gaseous RuOCl4⁺, doublet, rearranged, cation of: tetrachlorooxoruthenium by ωB97X-D3(BJ) → zero-point vibrational energy 0.233 eV, lowest harmonic frequency 48 1/cm, max. harmonic vib. freq. 1090 1/cm
reaction Ru(EtCp)(dmpd)* → Ru(CH3C(CH)CHC(CH2)CH3)(EtCp)* + H* on Ru(0001), dmpd: 2,4-dimethylpentadienyl by harmonic transition-state theory on RPBE//rev-vdW-DF2 → lg(k_rev/s⁻¹) at 300 °C, site-normalised, unit coverages -12.8, log₁₀ of the surface reaction probability per collision from the gas phase at 300 °C -17.5